BaAl2Ge2 [I4/mmm], (100) surface, 8.5 Å film | vdW-DF-cx | E_vac − E_F: 3.90 eV
Ru6TaMo5Ni4 [Fmm2] | r²SCAN | ρ: 11.36 g cm⁻³ | average nearest-neighbor distance ⟨d_NN⟩: 2.596 Å | lattice parameter a: 7.548 Å | b: 7.603 Å | c lattice constant: 15.30 Å | average distance d_avg from Mo to the 12 nearest atoms: 2.720 Å
RhNiP [P31m], P-site S (3-fold site), substitution level 1/9 | HISS | DOS near E_F (about ±0.4 eV): 0.209 states/eV per atom
Ba2OsHO6 [Cm], neutral vacant O site (site 4 of 5), 30-atom supercell, elemental reference states | MACE-MPA-0 (machine-learned potential) (remark: not the ground state) | E_f: 3.04 eV
LuSBr [Pmmn], S-site P, substitution level 1/8 | SevenNet-l3i5+D3(BJ) (machine-learned potential) | substitutional energy: 2.81 eV
LiLuTe2 [P-3m1] | r²SCAN+D3(BJ)-ATM | mean atomic volume: 27.1 Å³/atom
Pb3SSe2(010) surface [P21/m], slab thickness = 4.3 Å | HSE | computed direct band gap: 2.438 eV
NbPd4(100) surface [I4/m], slab thickness = 6.2 Å | WC | E_vac − E_F: 4.29 eV
ordered PbS0.6Se0.4 [C2/m] | HSE | computed band gap: 0.82 eV
Hf2AlN MAX phase(10-10) surface, slab thickness = 13.7 Å | HSE | E_vac − E_F: 3.87 eV
Ru2ZnAl3 [P4/mmm] | HSE | DOS near E_F (about ±0.4 eV): 0.199 states/eV per atom
MnNiN2 [I-42d], Ni-site Mg, substitution level 1/8 | r²SCAN | substitutional energy: -1.47 eV
Mg2Zn3Se2Te3 [R3m], (11-20) surface, 8.5 Å film | HISS+SOC | conduction band minimum below the vacuum level: 3.19 eV
Pt7Cu4 [P-1], (010) surface, 13.8 Å film | HSE | E_vac − E_F: 5.10 eV
K3Ta2FeO9 [P-3m1], neutral Ta vacancy, 30-atom cell | r²SCAN+rVV10 | computed energy separation between the highest filled and lowest empty states: 0.000 eV
ordered W0.6Mo0.4S1.2Se0.8 [Cm], two-dimensional (2D) nanosheet, 1L | rVV10 | energy of cleavage: 0.46 J/m2
Cs2Rb2AgAuP2 [C2] | BLYP | m_e*: 0.31 m_0
Mg2Au4AgAl [R-3m] | optB88-vdW | DOS near E_F (about ±0.4 eV): 0.257 states/eV per atom
Th3P4-type La3Te4, Te-site S, substitution level 1/16 | r²SCAN+SOC | DOS near E_F (about ±0.4 eV): 0.785 states/eV per atom
Ba2Au2Sn(010) surface [Immm], slab thickness = 12.8 Å | HSE | DOS near E_F (about ±0.2 eV): 0.311 states/eV per atom
RhHg2 [P4/mmm] | DFT-LDA | DOS near E_F (about ±0.4 eV): 0.420 states/eV per atom
Pt2Pd3Zn2 [C2/m] | HSE | computed band gap: 0.00 eV
Hf2InTe4 [P2/m], neutral antisite In on the Hf sublattice (site 2 of 2), 28 atoms per supercell | optB88-vdW | DOS near E_F (about ±0.4 eV): 0.329 states/eV per atom
MgTi2Rh3 [P4/mmm] | r²SCAN | lattice parameter a: 3.109 Å | c lattice constant: 9.202 Å
CdHg3Zn3Te7 [R3m], neutral antisite Hg on the Zn sublattice (site 3 of 3), 42 atoms per supercell | CAM-B3LYP | computed maximum gap around the Fermi energy: 2.926 eV | computed energy separation between the highest filled and lowest empty states: 2.926 eV
IrPTe [P213], neutral vacant Ir site, 24-atom supercell, elemental reference states | optB88-vdW (remark: doubtful: it includes the strain energy of another functional's geometry) | E_f: 3.60 eV
C40 MoSi2, Mo-site Mn, substitution level 1/9 | TPSSh (remark: doubtful: the moment doesn't fit the electron count, so bands are partly filled on this k-mesh) | computed energy separation between the highest filled and lowest empty states: 0.000 eV | net magnetic moment of the simulation cell (spin only): 1.25 Bohr magnetons | largest on-site spin moment: 1.706 Bohr magnetons
ordered Ga0.25Al0.75N [P-4m2], Al-site Hg (site 2 of 2), substitution level 1/24 | DFT-LDA (remark: doubtful: it includes the strain energy of another functional's geometry) | substitutional energy: 7.12 eV
SnSb2Te4 [R-3m], Sb-site P, substitution level 1/8 | rVV10 | substitutional energy: 0.90 eV
Sr2La2O5 [Cmce], Hf substituting for La, 1 in 8 | SevenNet-l3i5 (machine-learned potential) | substitutional energy: 0.37 eV
ZrAgAl [Cmcm], (001) surface, 10.8 Å film | r²SCAN | E_vac − E_F: 3.89 eV
Pd3In [Pm-3m], Pd-site Fe, substitution level 1/24 | r²SCAN | substitutional energy: 0.23 eV